Calculated properties

compound, space group, case, functional, remark, result
Cr2Al3(001) slab, "P4132, cubic", 11.3 Å thick layer, rev-vdW-DF2, doubtful, N(E) within ~0.2 eV of E_F 0.792 states/eV per atom; largest on-site spin moment 1.889 μB
Pd3CuGa2(110) slab, "P4/mmm, tetragonal", 8.9 Å thick layer, hybrid DFT (HSE06), -, N(E) within ~0.2 eV of E_F 0.295 states/eV per atom
Ti2PSe2, R-3m, "sheet, 2 layers", r²SCAN+rVV10, -, N(E) within ~0.2 eV of E_F 0.387 states/eV per atom
Mg3Pt7, -, "(100) film, about 14 Å thick ({110} on the underlying cubic axes), with Cd for the outermost Mg", DFT (PBEsol), -, N(E) within ~0.2 eV of E_F 0.664 states/eV per atom
AuAsTe, "Cm, monoclinic", -, mBEEF, -, N(E) within ~0.2 eV of E_F 0.297 states/eV per atom; Fermi velocity averaged over the Fermi surface 7.359 10⁵ m/s
Fe2AlSi(110) slab, "P4/mmm, tetragonal", 15.7 Å thick layer, optB86b-vdW, -, N(E) within ~0.2 eV of E_F 0.825 states/eV per atom; spin polarization near the Fermi level -30.98 %; largest on-site spin moment 1.529 μB
LaNiAs2, "P4/nmm, tetragonal", -, BLYP, -, N(E) within ~0.2 eV of E_F 0.764 states/eV per atom
La6IrCo(10-10) slab, "R-3, rhombohedral", 5.9 Å thick layer, optPBE-vdW, -, N(E) within ~0.2 eV of E_F 1.157 states/eV per atom
YHfNi, "P4/nmm, tetragonal", -, r²SCAN+rVV10, -, N(E) within ~0.2 eV of E_F 0.939 states/eV per atom
Ti2WRu, "P4/mmm, tetragonal", -, DFT (r2SCAN), -, N(E) within ~0.2 eV of E_F 0.750 states/eV per atom; Fermi velocity averaged over the Fermi surface 5.173 10⁵ m/s
NbSn2(101) slab, "I4/mcm, tetragonal", 8.6 Å thick layer, DFT (LDA), -, N(E) within ~0.2 eV of E_F 0.618 states/eV per atom
Zr2AgAl2, P4/mbm, -, DFT (r2SCAN), -, N(E) within ~0.2 eV of E_F 0.408 states/eV per atom
MgRh2Ni(100) slab, "I-4m2, tetragonal", 3.7 Å thick layer, r²SCAN+rVV10, -, N(E) within ~0.2 eV of E_F 1.438 states/eV per atom
MgY4In3, -, "thin film exposing the (100) face, approx. thickness: 10 Å, orientation: {110} (parent cubic basis), substitution: Pb for outermost In", HSE12s, -, N(E) within ~0.2 eV of E_F 0.616 states/eV per atom
HfNbTi2C4(010) slab, "Cm, monoclinic", 4.7 Å thick layer, GAM, -, N(E) within ~0.2 eV of E_F 0.462 states/eV per atom
Nb2CP MAX phase(11-20) slab, -, 8.2 Å thick layer, DFT (r2SCAN), -, N(E) within ~0.2 eV of E_F 0.590 states/eV per atom
V3W, Fm-3m, "(110) surface, 10.6 Å film", hybrid DFT (HSE06), -, N(E) within ~0.2 eV of E_F 0.886 states/eV per atom
Ni6Ga8Al(0001) slab, "R-3, rhombohedral", 9.7 Å thick layer, DFT (r2SCAN), doubtful, N(E) within ~0.2 eV of E_F 0.351 states/eV per atom
Cr3Pd2(110) slab, "I4/mmm, tetragonal", 7.8 Å thick layer, DFT (PBEsol), -, N(E) within ~0.2 eV of E_F 0.933 states/eV per atom
MgSc3In2(110) slab, "P4/mmm, tetragonal", 7.5 Å thick layer, SCAN+rVV10, -, N(E) within ~0.2 eV of E_F 1.205 states/eV per atom
CsAgBiCl6, C2, "(100) surface, 10.7 Å film", hybrid DFT (HSE06), "doubtful: the average over energy may be far from the value at the Fermi level itself, and can even change the other way", N(E) within ~0.2 eV of E_F 0.411 states/eV per atom
Zr3Pt2PdZn3(10-10) slab, "P-62m, hexagonal", 6.2 Å thick layer, DFT (r2SCAN), -, N(E) within ~0.2 eV of E_F 0.802 states/eV per atom
Ir2NiCu2Al5, Amm2, "(010) surface, 4.2 Å film", hybrid DFT (HSE06), -, N(E) within ~0.2 eV of E_F 0.350 states/eV per atom
Mg2YAg, F-43m, -, DFT (r2SCAN), -, N(E) within ~0.2 eV of E_F 0.535 states/eV per atom; Fermi velocity averaged over the Fermi surface 4.655 10⁵ m/s
Hf2SiAsTe2, "P-4m2, tetragonal", "two-dimensional (2D) nanosheet, layer number N = 1", MVS, -, N(E) within ~0.2 eV of E_F 0.197 states/eV per atom
ZrTa4C5, I4/mmm, "(110) surface, 9.0 Å film", optB88-vdW, -, N(E) within ~0.2 eV of E_F 0.269 states/eV per atom
MnGaSn, -, "thin film exposing the (001) face, thickness ~12 Å, Ge replacing the outermost Sn atoms", DFT (r2SCAN), -, N(E) within ~0.2 eV of E_F 0.442 states/eV per atom; spin polarization near the Fermi level -0.58 %; largest on-site spin moment 3.307 μB
BaSrIn(110) slab, "F-43m, cubic", 14.4 Å thick layer, HSE03, -, N(E) within ~0.2 eV of E_F 1.417 states/eV per atom
TiTaPtAl3, "Amm2, orthorhombic", -, DFT (PBEsol), -, N(E) within ~0.2 eV of E_F 0.470 states/eV per atom; G_H 74.15 GPa; E_VRH 192.8 GPa; Poisson's ratio (Hill) 0.300; isotropic aggregate V_P 5.351 km s⁻¹; isotropic aggregate V_S 2.860 km s⁻¹
HfCu4Zn4(110) slab, "I4/mmm, tetragonal", 11.9 Å thick layer, HSE12, -, N(E) within ~0.2 eV of E_F 0.329 states/eV per atom
NbIr, -, "thin film exposing the (101) face, thickness: approx. 9 Å", HISS, -, N(E) within ~0.2 eV of E_F 0.636 states/eV per atom
Ti3Co2Au3, P-62m, -, vdW-DF3-opt2, -, N(E) within ~0.2 eV of E_F 0.773 states/eV per atom